{"compound": "UBiTe", "space_group": "P4/nmm", "system": "(100) surface, 8.7 Å film", "method": "vdW-DF2", "mean density of states in a window of roughly ±0.2 eV centred on EF [states/eV per atom]": 1.201, "near-EF spin polarization [%]": 67.09, "maximum site-projected spin moment [μB]": 2.589}
{"compound": "tetragonal Ag₇Al (1 0 0) surface", "space_group": "I4/mmm", "system": "8.1 Å thick", "method": "EV93", "mean density of states in a window of roughly ±0.2 eV centred on EF [states/eV per atom]": 0.352}
{"compound": "monoclinic Y₆CSe₃S₂ (0 1 0) surface", "space_group": "C2/m", "system": "5.8 Å thick", "method": "optB86b-vdW", "mean density of states in a window of roughly ±0.2 eV centred on EF [states/eV per atom]": 0.780}
{"compound": "rhombohedral BaNiCu₂ (112̄0) surface", "space_group": "R3m", "system": "8.3 Å thick", "method": "MS0", "mean density of states in a window of roughly ±0.2 eV centred on EF [states/eV per atom]": 0.521}
{"compound": "tetragonal MgLa₂P₂ (1 0 1) surface", "space_group": "P4/mbm", "system": "10.6 Å thick", "method": "optB86b-vdW", "mean density of states in a window of roughly ±0.2 eV centred on EF [states/eV per atom]": 0.399}
{"compound": "trigonal LaAu₂ZnAl₂", "space_group": "P3̄m1", "method": "r2SCAN+SOC", "mean density of states in a window of roughly ±0.2 eV centred on EF [states/eV per atom]": 0.457}
{"compound": "tetragonal Ti₄CoGe₃ (1 0 1) surface", "space_group": "I4/mcm", "system": "8.8 Å thick", "method": "r2SCAN+rVV10", "mean density of states in a window of roughly ±0.2 eV centred on EF [states/eV per atom]": 0.887}
{"compound": "Sc2W2C3", "space_group": "C2/m", "method": "DFT-HSE06", "mean density of states in a window of roughly ±0.2 eV centred on EF [states/eV per atom]": 0.228}
{"compound": "cubic HfZrRuRh (1 1 0) surface", "space_group": "F4̄3m", "system": "4.6 Å thick", "method": "DFT-HSE06", "mean density of states in a window of roughly ±0.2 eV centred on EF [states/eV per atom]": 0.522}
{"compound": "La₃Ag₂Zn", "system": "(110)-oriented slab, around 11 Å thick, {110} surface in the parent cubic setting", "method": "DFT-PBEsol", "mean density of states in a window of roughly ±0.2 eV centred on EF [states/eV per atom]": 1.082}
{"compound": "tetragonal MgAuZn₂ (1 0 0) surface", "space_group": "I4̄m2", "system": "12.2 Å thick", "method": "HSEsol+SOC", "mean density of states in a window of roughly ±0.2 eV centred on EF [states/eV per atom]": 0.239}
{"compound": "tetragonal Sc₃Au₂Cu (1 1 0) surface", "space_group": "P4/mmm", "system": "11.7 Å thick", "method": "BLYP", "mean density of states in a window of roughly ±0.2 eV centred on EF [states/eV per atom]": 0.821}
{"compound": "YTaAl", "space_group": "P4/nmm", "system": "(100) surface, 4.1 Å film", "method": "optB86b-vdW", "mean density of states in a window of roughly ±0.2 eV centred on EF [states/eV per atom]": 1.062}
{"compound": "tetragonal RhNi₂Al₃", "space_group": "P4/mmm", "method": "DFT-r2SCAN", "mean density of states in a window of roughly ±0.2 eV centred on EF [states/eV per atom]": 0.362}
{"compound": "monoclinic Y₈C₄Bi (1 1 0) surface", "space_group": "C2/m", "system": "6.9 Å thick", "method": "DFT-PBEsol", "mean density of states in a window of roughly ±0.2 eV centred on EF [states/eV per atom]": 0.777}
{"compound": "tetragonal PdTi₂Ge₂ (1 0 0) surface", "space_group": "P4/mbm", "system": "6.4 Å thick", "method": "DFT-r2SCAN", "mean density of states in a window of roughly ±0.2 eV centred on EF [states/eV per atom]": 0.738}
{"compound": "Ag2Cu3Al", "space_group": "P2/m", "system": "(110) surface, 9.4 Å film", "method": "DFT (LDA)", "mean density of states in a window of roughly ±0.2 eV centred on EF [states/eV per atom]": 0.341}
{"compound": "TiNb3C3", "space_group": "R3m", "method": "DFT-HSE06", "mean density of states in a window of roughly ±0.2 eV centred on EF [states/eV per atom]": 0.479}
{"compound": "tetragonal Sc₃Ir₂Cu (1 1 0) surface", "space_group": "P4/mmm", "system": "8.9 Å thick", "method": "DFT-r2SCAN", "mean density of states in a window of roughly ±0.2 eV centred on EF [states/eV per atom]": 0.628}
{"compound": "trigonal Mg₆PtAg₂ (101̄0) surface", "space_group": "P3̄m1", "system": "16.2 Å thick", "method": "DFT-r2SCAN", "remark": "doubtful: the cells may differ in a second way, such as a distortion that only some of them made, so their differences needn't come from the stated change", "mean density of states in a window of roughly ±0.2 eV centred on EF [states/eV per atom]": 0.395}
{"compound": "Ti₂SnN", "system": "(112̄0)-oriented slab, about 8 Å thick, orientation given in the ordered crystal's axes, with germanium in place of the outermost tin", "method": "vdW-DF-cx", "mean density of states in a window of roughly ±0.2 eV centred on EF [states/eV per atom]": 0.607, "maximum site-projected spin moment [μB]": 0.013}
{"compound": "tetragonal Ta₅W₄ (1 1 0) surface", "space_group": "I4/mmm", "system": "6.8 Å thick", "method": "DFT-PBEsol", "remark": "doubtful: the average over energy may be far from the value at the Fermi level itself, and can even change the other way", "mean density of states in a window of roughly ±0.2 eV centred on EF [states/eV per atom]": 0.854}
{"compound": "tetragonal BaY₂O₂ (1 0 0) surface", "space_group": "I4/mmm", "system": "7.9 Å thick", "method": "DFT-r2SCAN", "mean density of states in a window of roughly ±0.2 eV centred on EF [states/eV per atom]": 0.746}
{"compound": "Sr₂Au₂Bi", "system": "(110)-oriented slab, thickness ≈ 14 Å, indices referred to the ordered cell", "method": "DFT-PBEsol", "mean density of states in a window of roughly ±0.2 eV centred on EF [states/eV per atom]": 0.318}
{"compound": "hexagonal Mg₃Pd₂Ag₃", "space_group": "P6̄2m", "method": "optB88-vdW", "mean density of states in a window of roughly ±0.2 eV centred on EF [states/eV per atom]": 0.336}
{"compound": "orthorhombic titanium aluminide (TiAl)", "space_group": "Pmma", "system": "(0 1 0) face, 17.4 Å thick", "method": "DFT-r2SCAN", "mean density of states in a window of roughly ±0.2 eV centred on EF [states/eV per atom]": 0.976}
{"compound": "FeNiZn2", "space_group": "P4/mmm", "system": "(110) surface, 7.4 Å film", "method": "vdW-DF2", "mean density of states in a window of roughly ±0.2 eV centred on EF [states/eV per atom]": 0.624, "near-EF spin polarization [%]": -34.81, "maximum site-projected spin moment [μB]": 2.441}
{"compound": "NiCuIn₄", "system": "(101)-oriented slab, ~7 Å thick ({111} of the parent cubic lattice), outermost In replaced by Au", "method": "DFT-HSE06", "mean density of states in a window of roughly ±0.2 eV centred on EF [states/eV per atom]": 0.331}
{"compound": "tetragonal MgLaAgSi₂ (1 0 0) surface", "space_group": "I4̄m2", "system": "6.4 Å thick", "method": "r2SCAN+SOC", "remark": "doubtful", "mean density of states in a window of roughly ±0.2 eV centred on EF [states/eV per atom]": 0.556}
{"compound": "IrZn₈", "system": "(100)-oriented slab, ~8 Å thick ({110} of the parent cubic lattice), outermost Zn replaced by Hg", "method": "DFT-HSE06", "mean density of states in a window of roughly ±0.2 eV centred on EF [states/eV per atom]": 0.249}
{"compound": "tetragonal Sr₄Mg₃ (1 1 0) surface", "space_group": "I4/mmm", "system": "8.6 Å thick", "method": "DFT-HSE06", "mean density of states in a window of roughly ±0.2 eV centred on EF [states/eV per atom]": 0.763}
{"compound": "NiSn", "space_group": "P6/mmm", "system": "(10-11) surface, 11.4 Å film", "method": "DFT-r2SCAN", "mean density of states in a window of roughly ±0.2 eV centred on EF [states/eV per atom]": 0.603}